Compound; Symmetry; System; Theory; Remark; Result
alpha-quartz silica; P3₂21; pair made of a tin substitutional on silicon and a magnesium substitutional on silicon (SnSi–MgSi), N↑ − N↓ equivalent to 0 μB at q = 0 and 1 μB at q = -1; DD-r²SCAN; "it has rearranged away from the named sites; a lower electronic state was found; one vibration describes it poorly; such values missed their lab check"; "Huang Rhys factor (charge 0, from the geometry of charge -1) 110; effective phonon energy (charge 0, along the 0/-1 configuration coordinate) 43 meV; Huang Rhys factor (charge -1, from the geometry of charge 0) 230; effective phonon energy (charge -1, along the 0/-1 configuration coordinate) 19 meV"
4H-SiC; P63mc; vacancy of Si next to interstitial H, 4H polytype, charge -1, spin 1, on the hexagonal site of Si, about C3v symmetry, nucleus: Si with 4 C at 1.83 to 1.90 Å, 1.83 Å from the atom with the most spin, mean of 3 alike; r²SCAN on HSE06 geometries; the isotropic part lacks core polarization; "isotropic ²⁹Si hyperfine coupling a 12.2 MHz; axial ²⁹Si hyperfine coupling b (A∥ = a + 2b) 0.08 MHz"
Ta(110) + 3.3 Br nm⁻² (terrace); -; etch step *TaBr3 + *Br → TaBr4(g) (the Ta is an adatom, and takes Br from the terrace), A = 1.23 nm² per surface cell; RPBE//r²SCAN+rVV10; not checked against measurements; reaction energy (to the adsorbed product in its lowest form found) 0.06 eV
Langmuir–Hinshelwood step IrF₅* + AlH₃F* → IrHF₅* + AlH₂F* on Ir(111); -; -; r²SCAN+rVV10//rev-vdW-DF2; "this method puts whole depositions too far uphill; a bond is so stretched that an adsorbate may be little more than its pieces"; reaction energy (each species adsorbed separately) 0.87 eV
baddeleyite (zirconia); -; hydrogen in an interstitial position (Hᵢ); r²SCAN with HSE06 band edges; "a lower state may be missing; the host's gap may be too narrow"; "transition level above valence band (+1/-1) 3.91 eV; transition level below conduction band (+1/-1) 1.30 eV"
CH₃Cl(a) → CH₃(a) + Cl(a) on the Si-terminated (101̄2) face of TaSi₂; -; -; rev-vdW-DF2; a structure isn't fully relaxed; "C-Cl distance in the transition state (breaking bond) 2.57 Å; magnitude of the transition state's imaginary frequency (rigid slab) 233 cm-1; net Bader charge on the adsorbate in the transition state -0.54 e; zero-point correction to the forward barrier -0.12 eV"
bare (110) face of molybdenum; -; "reaction Mo(cht)(CO)3 → Mo(cht)(CO)2* + CO* (Mo(cht)(CO)3 = tricarbonyl(cycloheptatriene)molybdenum) at a full inhibitor layer of bis(dimethylamino)dimethylsilane (bound by SiMe2(NMe2)2 → SiC6H17N2* + ½ H2; 2.0 per nm²), slab cell with a surface area of 1.54 nm²"; r²SCAN+rVV10; "not checked against measurements; the inhibitors move aside, over an unknown barrier; the top may be a constrained point on the way into the layer"; "transition-state energy (relative to the separated reactants) 0.32 eV; shift of the transition-state energy by the inhibitor (inhibited less uninhibited surface, each at its best site) 5.93 eV"
TiSi; Pnma; Si vacancy; r²SCAN + defect scattering theory; "not checked against measurements; only the initial slope, as a whole at.% may add far less"; "residual resistivity in the dilute limit (averaged over directions) 138 μΩ cm per at.%; residual resistivity in the dilute limit (along a) 146 μΩ cm per at.%; residual resistivity in the dilute limit (along b) 149 μΩ cm per at.%; residual resistivity in the dilute limit (along c) 119 μΩ cm per at.%"
HZO; Pc; cobalt substitutional on hafnium (CoHf), μ_tot(q = +1) = 4 μB, μ_tot(q = 0) = 5 μB, q = +1 in a metastable atomic configuration; HSE06; "the same atoms are lower as another defect; may be a broken-symmetry spin state; from an extrapolated curve; such values missed their lab check"; "relaxation energy (charge +1, from the geometry of charge 0) 0.86 eV; Huang Rhys factor (charge +1, from the geometry of charge 0) 26"
the gas-phase reaction Hf(OEt)4 + H2O → Hf(OH)(OEt)3 + EtOH; -; -; ωB97M-V//PBE0-D3(BJ); not checked against measurements; "reaction enthalpy at 298 K 8.6 kJ/mol; Gibbs energy of reaction at 298 K and 1 bar 5 kJ/mol; Gibbs energy of reaction at 500 K and 1 bar -1 kJ/mol; Gibbs energy of reaction at 700 K and 1 bar -7 kJ/mol"
Ge(100)-(2×1) with coadsorbed OH and H (one pair per dimer, all OH along one edge of the dimer row); -; "band of the torsion of CH3 bonded to N (mixed with the skeletal bend at Hf bonded to three N and O; 2 modes per cell) at the reacting site after the step O-H* + Hf(NMe2)4 → O-Hf(NMe2)3* + HNMe2, A_cell = 1.3 nm²"; r²SCAN+rVV10; the product may have lower forms; "harmonic wavenumber of the band's lowest mode 303 cm-1; harmonic wavenumber of the band's highest mode 314 cm-1"
amorphous In-Zn oxide (In:Zn = 1:2); -; "O atom (neighbours Zn at 1.97 Å (which has 4 O), Zn at 2.00 Å (4 O), Zn at 2.02 Å (5 O), In at 2.09 Å (4 O); 3.1 Å from the defect) at an O vacancy (charge +1; the missing O was bonded to 2 In and 2 Zn; nearest metals In at 2.0 Å, Zn at 2.1 Å, In at 2.2 Å, Zn at 2.9 Å and Zn at 3.5 Å)"; r2SCAN; "a learned potential made the glass; it may ionize in a larger cell; this form is never the stable one in HSE06"; "net s spin on the atom (in its PAW sphere) 0.004 electrons; net p spin on the atom (in its PAW sphere) 0.033 electrons"
alpha-Al2O3; R-3c; He migration by the interstitial mechanism, path: the lowest for long-range travel, charge 0; HSE06; not checked against measurements; "migration barrier 2.32 eV; migration volume (positive if pressure raises the barrier) 2.6 Å³; slope of the migration barrier with tensile biaxial strain in the (001) plane -154 meV/%; slope of the migration barrier with tensile strain under uniaxial stress along [100] (minimum over orientations) -91 meV/%; slope of the migration barrier with tensile strain under uniaxial stress along [100] (maximum over orientations) -35 meV/%"
aqueous Si-C bond breaking with water as the reactant (SiF₃-CH₂CH₂SiH₃ cluster for SiC or SiCO); -; neat H₂O, associative path, 3 added explicit H₂O; LC-ωPBE-D3(BJ)/SMD//B3LYP-D4; "this method missed its lab check; the change with temperature is unreliable"; "log10 of the Eyring rate per bond in s⁻¹ (80 °C, in pure water) -9.8; log10 of the Eyring rate per bond in s⁻¹ (160 °C, in pure water) -7.3"
the reaction HI* → H* + I* on Ru(0001); -; -; harmonic transition-state theory on rev-vdW-DF2; "this method missed its lab check on barriers; the path may rise further; only an estimate, as no saddle converged"; "log10 of the forward rate constant in s⁻¹ (200 °C) 12.5; log10 of the forward rate constant in s⁻¹ (300 °C) 12.5; log10 of the forward rate constant in s⁻¹ (400 °C) 12.5; log10 of the backward rate constant in s⁻¹ (300 °C, per site at unit coverages) -7.5; log10 of the reaction probability per collision from the gas (300 °C) 0.0"
CuAl2; I4/mcm; Cl trapped at a vacancy of Cu, Cl next to 4 Al and 2 Cu, one Al atom moved from its own site to a site of Cu, including the vacancy's formation, Cl taken from HCl with release of H2, removed Cu referred to the pure element; RPBE on rescaled r²SCAN geometries; not checked against measurements; "solution energy (without zero-point energy) 2.60 eV; solution energy (with zero-point energy from r2SCAN) 2.59 eV"
the gas-phase reaction Al(CH3CH(CH3)O)(CH3)2 + SiF(OSiH3)3 → Al(CH3)2F + Si(OSiH3)3(OCH(CH3)2); -; "second reactant: a molecular model of a fluoride; surface modeled: silica"; ωB97X-D3(BJ); -; "Al-O distance (reacting bond in the first reactant) 1.70 Å; Al-O Mayer bond order (reacting bond in the first reactant) 1.14; Hirshfeld charge on the Al in the first reactant 0.61 e; Si-F distance (reacting bond in the second reactant) 1.58 Å; Si-F Mayer bond order (reacting bond in the second reactant) 1.22; Hirshfeld charge on the Si at the reaction site in the second reactant 0.63 e"
substrate-free MoS₂ monolayer with sulfur vacancies on 1/16 of its top-face S sites and adsorbed HF; -; coverage 0.72 × 10¹⁴ cm⁻², molecular state; HSE06-D3//r²SCAN+rVV10; not checked against measurements; adsorption energy (negative if bound) -0.22 eV
the reaction CH3CH(CH)CH3* → CH3CH(C)CH3* + H* on Al/Ni-terminated NiAl(110); -; -; rev-vdW-DF2; not checked against measurements; reaction energy (each species adsorbed separately) -0.33 eV
gas-phase reaction Zn(OMe)2 + NH3 → Zn(NH2)(OMe) + MeOH; -; -; ωB97M(2)//PBE0-D3(BJ); "not checked against measurements; the saddle lies below the separated products; the reactants first form a complex; the barrier from the reactants' complex may be much higher"; activation enthalpy at 298 K (one step, from separated reactants) -7.2 kJ/mol
gaseous MnCl(CO)2; -; name: dicarbonylchloromanganese; PBE0-D3(BJ)//ωB97X-D3(BJ); "not checked against measurements; a ground state's spin is unsure"; "adiabatic electron affinity 1.76 eV; anion vertical detachment energy 2.25 eV"
non-crystalline InGaZnO₄; -; O atom (bonded to 2 In and 1 Ga at 1.93 to 2.20 Å), no defects, quench #4; HSE06 on r²SCAN geometries; "such values missed their lab check; a learned potential made the glass"; quadrupole coupling C_Q of ¹⁷O 4.65 MHz
amorphous Ga2O3; -; O atom (bonded to 4 Ga at 1.91 to 2.24 Å), defect-free, quenched sample 4; LAK on r²SCAN geometries; "such values missed their lab check; a learned potential made the glass"; quadrupole coupling C_Q of ¹⁷O 1.13 MHz
interstitial O in amorphous In-Ga-Zn oxide (In:Ga:Zn = 3:1:2); -; at a site where it rests at charge 0 as a peroxide ion, with O bonded to Zn at 2.16 Å, In at 2.21 Å, In at 2.40 Å, and O bonded to In at 2.12 Å, In at 2.25 Å, Fermi level at the conduction band minimum, against ½O2; DD-PBE0; "a learned potential made the glass; not checked against measurements, and a related check on crystals missed; one site in one model; includes a lasting rearrangement of the glass"; formation energy (charge -2) -1.80 eV